| formula | symmetry | system | theory | remark | result |
|---|---|---|---|---|---|
| Sr2AuZn4Al3 | P-4m2 | neutral Sr vacancy, 40-atom cell | SG4 | - | N(E) within ~0.4 eV of E_F 0.433 states/eV per atom |
| CuFeSb | R3m | Co substituting for Cu (8-fold site), 1 in 8 | optB88-vdW | - | N(E) within ~0.4 eV of E_F 0.650 states/eV per atom; spin polarization ratio near the Fermi energy -14.53 %; maximum site-projected spin moment 2.586 μ_B |
| PdCu₂GeSe₄ | I-42m, no. 121 | substitutional Cl on the Se site, on 1 of 16 sublattice sites | LDA | - | N(E) within ~0.4 eV of E_F 0.485 states/eV per atom |
| Co₃Ir₃Mo₂ | P-6m2, no. 187 | substitutional W on the Mo site (site 1 of 2), on 1 of 6 sublattice sites | HISS | - | N(E) within ~0.4 eV of E_F 0.307 states/eV per atom; spin polarization ratio near the Fermi energy 4.43 %; total magnetic moment per cell 17.55 μ_B; maximum site-projected spin moment 2.227 μ_B |
| ZnAg₇Au₃ | P3, no. 143 | neutral Zn antisite on the Ag site (next to 9 Ag and 3 Au), supercell of 33 atoms | LDA | doubtful | N(E) within ~0.4 eV of E_F 0.258 states/eV per atom |
| Al₃Pd | Pnma, no. 62 | neutral vacant Pd site, supercell of 32 atoms | HSE06 | - | N(E) within ~0.4 eV of E_F 0.258 states/eV per atom |
| RuO2 | Pa-3 | V substituting for Ru, 1 in 8 | PBEsol | - | N(E) within ~0.4 eV of E_F 0.629 states/eV per atom |
| AlNi₂V | P4/mmm, no. 123 | substitutional Pd on the Ni site, on 1 of 16 sublattice sites | PBEsol | - | N(E) within ~0.4 eV of E_F 0.883 states/eV per atom |
| AlAgAu₂ | P4/mmm, no. 123 | neutral vacant Ag site, supercell of 32 atoms | r2SCAN | - | N(E) within ~0.4 eV of E_F 0.273 states/eV per atom |
| HfZr2Ti3Sn3 | Amm2 | - | r2SCAN | - | N(E) within ~0.4 eV of E_F 0.665 states/eV per atom; mixing energy relative to ZrTiSn and HfTiSn in the P-62m structure 0.320 meV/atom |
| D022 Pd₃Nb | - | substitutional Si on the Pd site (site 1 of 2), 16.7% Si-doped | LDA | - | N(E) within ~0.4 eV of E_F 0.625 states/eV per atom |
| TiZr₂Se₃Te₃ | Cm, no. 8 | substitutional Bi on the Se site (next to 3 Zr), on 1 of 9 sublattice sites | MS0 | - | N(E) within ~0.4 eV of E_F 0.297 states/eV per atom |
| hafnium disilicide | C2/c, no. 15 | substitutional Pb on the Si site (next to 6 Hf and 2 Si), on 1 of 20 sublattice sites | r2SCAN+rVV10 | - | N(E) within ~0.4 eV of E_F 0.256 states/eV per atom |
| HfCo₂Si₂ | I4/mmm, no. 139 | - | LDA | - | N(E) within ~0.4 eV of E_F 0.575 states/eV per atom |
| niobium(II) sulfide | P-3m1, no. 164 | substitutional Bi on the Nb site, on 1 of 18 sublattice sites | r2SCAN | - | N(E) within ~0.4 eV of E_F 0.583 states/eV per atom |
| AgSc₃CdMg | I4/mmm, no. 139 | - | AM05 | - | N(E) within ~0.4 eV of E_F 1.053 states/eV per atom |